DFT results

When Mg2RuSi (space group P63/mmc) is calculated with r²SCAN, the real dielectric function ε_1(633 nm) is -4.6 and the Im(ε) at 633 nm is 12.